First-principles data

Calculations on a single W adatom on Cu(100) with Pd in a quarter of its top layer with r2SCAN+rVV10 (remark: functionals disagree on its spin; the added element's arrangement is assumed) yield a ΔEex (exchange with a surface atom) of -1.427 eV.